DFT results

DFT (PBEsol) predicts that ScMg2TaS6 [Fm-3m] has a formation energy from the elements of -0.77 eV atom⁻¹.

r2SCAN meta-GGA predicts that a two-dimensional (2D) nanosheet of WReTe4 (remark: doubtful: it includes the strain energy of another functional's geometry) has a formation energy from the elements of 0.01 eV atom⁻¹.